Q: What does CCSD(T)//PBE0-D3(BJ) give for the gas-phase reaction InF2(OH) → InF(OH) + F (remark: not checked against measurements)?
A: The enthalpy of bond dissociation at 298 K is 435.0 kJ/mol.

Task: estimate the PBE0-D3(BJ) result for the gas-phase reaction HfMe(OMe)3 → HfMe(OMe)2 + OMe (remark: not checked against measurements).
Answer: enthalpy of bond dissociation at 298 K 488.5 kJ/mol and reaction entropy ΔSr (298 K, 1 bar) 184 J/(mol K)

Task: estimate the ωB97M-V//PBE0-D3(BJ) in PySCF result for the gas-phase reaction AlH2(NHMe) → AlH2 + NHMe (remark: not checked against measurements).
Answer: enthalpy of bond dissociation at 298 K 430.9 kJ/mol

Q: What does PBE0-D3(BJ) give for the gas-phase reaction LaCl → La + Cl (remark: not checked against measurements; a ground state's spin is unsure; spin-orbit coupling is treated only roughly)?
A: The enthalpy of bond dissociation at 298 K is 501.5 kJ/mol and the reaction entropy ΔSr (298 K, 1 bar) is 91 J/(mol K).

Q: What does ωB97M(2)//PBE0-D3(BJ) give for the gas-phase reaction Ti(NMe2)3(OMe) → Ti(NMe2)2(OMe) + NMe2 (remark: not checked against measurements)?
A: The enthalpy of bond dissociation at 298 K is 331.0 kJ/mol.

Q: What does r2SCAN-D4//PBE0-D3(BJ) give for the gas-phase reaction YMe3 → YMe2 + Me (remark: not checked against measurements)?
A: The enthalpy of bond dissociation at 298 K is 250.1 kJ/mol.

Q: What does r2SCAN-D4//PBE0-D3(BJ) give for the gas-phase reaction SiHCl3 → SiCl3 + H?
A: The enthalpy of bond dissociation at 298 K is 363.4 kJ/mol.

Q: What does ωB97M-V//PBE0-D3(BJ) give for the gas-phase reaction Sb(vinyl)Cl2 → SbCl2 + vinyl (remark: not checked against measurements)?
A: The enthalpy of bond dissociation at 298 K is 274.0 kJ/mol, the free energy change ΔG for the reaction at 298 K, 1 bar is 223 kJ/mol, the free energy change ΔG for the reaction at 500 K, 1 bar is 186 kJ/mol and the free energy change ΔG for the reaction at 700 K, 1 bar is 151 kJ/mol.

Q: What does PBE0-D3(BJ) give for the gas-phase reaction Cu(hfac)(PMe3) → Cu(hfac) + PMe3 (hfac: hexafluoroacetylacetonato) (remark: this method missed its lab check)?
A: The enthalpy of bond dissociation at 298 K is 198.2 kJ/mol and the reaction entropy ΔSr (298 K, 1 bar) is 149 J/(mol K).

Task: estimate the PBE0-D3(BJ) result for the gas-phase reaction TaF4(NEtMe) → TaF4 + NEtMe (remark: not checked against measurements).
Answer: enthalpy of bond dissociation at 298 K 344.3 kJ/mol and reaction entropy ΔSr (298 K, 1 bar) 186 J/(mol K)

Task: estimate the CCSD(T)//PBE0-D3(BJ) result for the gas-phase reaction TiCpBr3 → TiCpBr2 + Br.
Answer: enthalpy of bond dissociation at 298 K 296.1 kJ/mol

Q: What does r2SCAN-D4//PBE0-D3(BJ) give for the gas-phase reaction Bi(nPr)Cl2 → BiCl2 + nPr (remark: not checked against measurements)?
A: The enthalpy of bond dissociation at 298 K is 182.3 kJ/mol.

Task: estimate the PBE0-D3(BJ) result for the gas-phase reaction AgCl(PH3) → AgCl + PH3 (remark: not checked against measurements).
Answer: enthalpy of bond dissociation at 298 K 134.6 kJ/mol and reaction entropy ΔSr (298 K, 1 bar) 140 J/(mol K)

Q: What does CCSD(T)//PBE0-D3(BJ) give for the gas-phase reaction Cu(hfac)(OH2) → Cu(hfac) + H2O (hfac: hexafluoroacetylacetonato)?
A: The enthalpy of bond dissociation at 298 K is 85.7 kJ/mol.

Q: What does CCSD(T)//PBE0-D3(BJ) give for the gas-phase reaction HfCl3(StBu) → HfCl3 + StBu (remark: not checked against measurements)?
A: The enthalpy of bond dissociation at 298 K is 378.8 kJ/mol.

Task: estimate the ωB97M(2)//PBE0-D3(BJ) result for the gas-phase reaction Ru(CO)3(tBu-dad) → Ru(CO)2(tBu-dad) + CO (tBu-dad: 1,4-di-tert-butyl-1,4-diazabutadiene) (remark: this method missed its lab check; the functionals disagree widely; a ground state's spin is unsure).
Answer: enthalpy of bond dissociation at 298 K 173.8 kJ/mol

Task: estimate the ωB97M-V//PBE0-D3(BJ) result for the gas-phase reaction BF3 → BF2 + F (remark: not checked against measurements).
Answer: enthalpy of bond dissociation at 298 K 712.7 kJ/mol, free energy change ΔG for the reaction at 298 K, 1 bar 668 kJ/mol, free energy change ΔG for the reaction at 500 K, 1 bar 637 kJ/mol and free energy change ΔG for the reaction at 700 K, 1 bar 606 kJ/mol

Task: estimate the PBE0-D3(BJ) result for the gas-phase reaction CoEt(CO)4 → CoEt(CO)3 + CO (remark: this method missed its lab check).
Answer: enthalpy of bond dissociation at 298 K 100.6 kJ/mol and reaction entropy ΔSr (298 K, 1 bar) 147 J/(mol K)

Task: estimate the ωB97M-V//PBE0-D3(BJ) result for the gas-phase reaction Cu(hfac)(NMe3) → Cu(hfac) + NMe3 (hfac: hexafluoroacetylacetonato) (remark: this method missed its lab check).
Answer: enthalpy of bond dissociation at 298 K 142.8 kJ/mol, free energy change ΔG for the reaction at 298 K, 1 bar 95 kJ/mol, free energy change ΔG for the reaction at 500 K, 1 bar 59 kJ/mol and free energy change ΔG for the reaction at 700 K, 1 bar 24 kJ/mol

Q: What does ωB97M(2)//PBE0-D3(BJ) give for the gas-phase reaction YCl3(OH2) → YCl3 + H2O (remark: not checked against measurements)?
A: The enthalpy of bond dissociation at 298 K is 116.0 kJ/mol.

Q: What does r2SCAN-D4//PBE0-D3(BJ) give for the gas-phase reaction WO2I2 → WO2I + I?
A: The enthalpy of bond dissociation at 298 K is 315.9 kJ/mol.

Task: estimate the CCSD(T)//PBE0-D3(BJ) result for the gas-phase reaction Co(acac)(CO)2 → Co(CO)2 + acac (acac: acetylacetonato) (remark: not checked against measurements; a ground state's spin is unsure).
Answer: enthalpy of bond dissociation at 298 K 354.2 kJ/mol

Q: What does r2SCAN-D4//PBE0-D3(BJ) give for the gas-phase reaction PMe2(CF3) → PMe2 + CF3?
A: The enthalpy of bond dissociation at 298 K is 292.0 kJ/mol.

Task: estimate the CCSD(T)//PBE0-D3(BJ) result for the gas-phase reaction MoCpH(CO)3 → MoH(CO)3 + Cp (remark: not checked against measurements).
Answer: enthalpy of bond dissociation at 298 K 516.6 kJ/mol